First-principles data

Sc3RuC4 [Immm] by r2SCAN => formation enthalpy -0.6 eV atom⁻¹
CoNiSb2 [P-3m1] by r2SCAN => formation enthalpy -0.1 eV atom⁻¹